DFT results

crystal; symmetry; theory; atomic volume [Å³/atom]
Pb3GeS4; Pmn21; DFT-PBEsol; 25